| compound | symmetry | method | formation energy [eV per atom] |
|---|---|---|---|
| Cd3Mg2Se4Te | R3m | DFT-HSE06 | -0.96 |